First-principles data

According to r2SCAN+rVV10 shifted to the HSE06 gap, CsVOCl4 [C2] has a theoretical offset of the absorption onset above the band gap of 0.10 eV, a threshold energy for direct absorption of 10 per micrometer of 3.09 eV, an α_dir(589 nm) of 0.00 per μm and a theoretical maximum power conversion efficiency of a 0.5 μm thick solar cell from direct absorption of 9.1 %.